| Compound | Space group | Case | Method | Remark | Result |
|---|---|---|---|---|---|
| HfSiO4 | I41/amd | P on Si's site next to Y on Hf's site, charge +1, spin 1/2, about Cs symmetry, nucleus: P with 4 O at 1.53 to 1.54 Å, part of the defect, 5.28 Å from the atom with the most spin | HSE06 hybrid DFT | the isotropic part lacks core polarization | ³¹P Fermi contact hyperfine constant -0.02 MHz; axial hyperfine parameter b of phosphorus-31 (with A∥ = a + 2b) 0.16 MHz |
| rutile SnO2 | P42/mnm | Nb(Sn)–Zn(Sn), charge +1, spin 1, about C1 symmetry, nucleus: Zn with 4 O at 1.93 to 2.22 Å, part of the defect, 2.32 Å from the atom with the most spin | HSE06 hybrid DFT | the isotropic part lacks core polarization | isotropic part of the zinc-67 hyperfine coupling -6.88 MHz; ⁶⁷Zn anisotropic hyperfine constant b (A∥ = a + 2b) 0.36 MHz |
| silicon (111) terminated atop every surface silicon atom by hydrogen, with 5.2 hydrogen per nm² exchanged for chlorine | - | one impact of a neutral 25 eV Ar atom, straight down the normal, aimed 1.16 Å off the Cl atom sitting 2.0 Å above the top and 1.16 Å off the Si atom sitting 0.1 Å below the top, slab at 0 K | PBEsol molecular dynamics | not checked against measurements; one trajectory, not a mean | post-relaxation number of broken bonds between the remaining slab atoms 2; newly formed bond count in the slab among the atoms that remain, after relaxation 2 |
| 4H-SiC | P63mc | Mg(Si)–F(i), 4H polytype, charge 0, Cs symmetry, local vibrational mode: the 3rd highest of 6, in a phonon gap | RPBE at r²SCAN's lattice | its lab check passed, but had no case like this | harmonic vibrational frequency 693 cm-1 |
| Ta4N3 | I4/mmm | Rh(i) defect, NaCl-derived structure with ordered structural vacancies | optB86b-vdW on r²SCAN geometries | not checked against measurements | solution energy of Rh relative to bulk Rh 4.41 eV |
| (Ba, W) co-doped monoclinic ZrO2 (P21/c) with 3.12% Ba and 3.12% W on the cation sites | - | cell and ions relaxed to zero stress, single Zr30BaWO64 SQS cell | HSE06 hybrid DFT | not checked against measurements | smallest of the three pseudocubic lattice parameters 5.176 Å; pseudocubic lattice parameter bpc, with apc ≤ bpc ≤ cpc 5.207 Å; longest pseudocubic axis 5.356 Å |
| reaction Hf(CH3O)(MeCp)2(CH3)(NH3)* → Hf(CH3O)(MeCp)2(CH3)* + NH3* on Hf/N-terminated HfN(100) | - | - | RPBE//rev-vdW-DF2 | the barrier may be far too high, as the path may not begin at the reactant's lowest pose; only an estimate, as no saddle converged | reaction barrier measured from the adsorbed reactant 0.60 eV |
| wurtzite Al0.67Sc0.33N with 8.33% of the anions replaced by As | - | σ = 0, monodomain, single SQS configuration, Al32Sc16N44As4 | r²SCAN+rVV10 | this method missed its lab check | d33 piezoelectric coefficient 10.3 pm/V; d31 piezoelectric coefficient -4.0 pm/V; d15 piezoelectric coefficient -2.8 pm/V; effective piezoelectric coefficient d33,f of a clamped film along c 6.80 pm/V |
| dissociation SiH2Cl2* → SiH2Cl* + Cl* on the mixed Ru/Si-terminated RuSi(110) surface (CsCl structure) precovered with 2.1 tmm per nm² | - | 0.97 nm² cell, tmm: trimethylenemethane | optB88-vdW//rev-vdW-DF2 | the same calculation in rev-vdW-DF2 missed its lab check on clean surfaces' barriers; the barrier may be far too high, as the path may not begin at the reactant's lowest pose | transition-state energy relative to the separately adsorbed products 0.98 eV; transition-state energy relative to the gas-phase reactant -0.76 eV; transition-state energy relative to that on the clean surface, both referenced to the gas phase -0.13 eV |
| Ge-O bond breaking in the cluster Ge(GeH3)(OH)2-OGeH3, modelling the native oxide of germanium, by HF in aqueous solution | - | 3 additional explicit water molecules, 1 M etchant, associative mechanism | ωB97M-V/SMD//B3LYP-D4 | this method missed its lab check | product-complex free energy at 25 °C, referenced to the free reactants 12.5 kJ mol⁻¹ |
| α-quartz SiO2(0001) with 9.7 geminal silanols per nm², after adding 5.6 HF per nm² | - | one impact of a neutral 50 eV Ar atom, normal incidence, aimed 0.1 Å from the highest Si atom, on a line passing 0.63 Å from O 3.1 Å above the top and 0.63 Å from H 2.6 Å above the top, slab at 0 K, depth measured below the host's highest atom, negative above it | r²SCAN molecular dynamics | one trajectory, not a mean | depth of the impinging particle after 25.7 fs of simulation time -3.20 Å; depth of the impinging particle after 33.1 fs of simulation time -2.65 Å; depth of the impinging particle after 48.7 fs of simulation time -1.63 Å; depth of the impinging particle after 99 fs of simulation time -0.74 Å; depth of the impinging particle after 202.9 fs of simulation time -1.73 Å; depth of the impinging particle after 243.6 fs of simulation time -2.81 Å |
| antipolar Pbca Hf0.5Zr0.5O2 with a cation-site La fraction of 6.25% and O-site vacancy fractions of 1.56% compensating plus 1.56% uncompensated | - | cell and ions relaxed to zero stress, single Hf15Zr15La2O62 SQS cell | r2SCAN meta-GGA | not checked against measurements | smallest of the three pseudocubic lattice parameters 5.047 Å; pseudocubic lattice parameter bpc, with apc ≤ bpc ≤ cpc 5.119 Å; longest pseudocubic axis 5.276 Å |